Calculated properties

gaseous Si(O)H2, name: dihydridooxosilicon by ωB97M-V//ωB97X-D3(BJ) → O 2p component of the MO emptied upon vertical ionization 82 %, H 1s component of the MO emptied upon vertical ionization 16 %, RMS radius of the vertically ionized orbital 1.3 Å
the gas-phase reaction Rh(Me-amd)(CO)2 + NH3 → Rh(NH2)(CO)2 + HMe-amd, Me-amd: N,N'-dimethylacetamidinato by ωB97M(2)//PBE0-D3(BJ) (remark: not checked against measurements; the saddle lies below the separated products; the reactants first form a complex; the barrier from the reactants' complex may be much higher) → enthalpy of activation, ΔH‡, at T = 298 K for a single step, with separated reactants as the zero of enthalpy -8.4 kJ/mol